r²SCAN-D4/SMD//B3LYP-D4 gives the aqueous cleavage of the Si-H bond of Si(BH3⁻)(SiH3)(OH)-H (a cluster model of silicon with boron) by F⁻ (3 further explicit waters, etchant at 1 mol/L, associative path) (remark: this method missed its lab check; the change with temperature is unreliable; continuum solvation is poor at so high a charge) a log₁₀(k_TST/s⁻¹) per bond (80 °C, [etchant] = 1 M) of -4.0.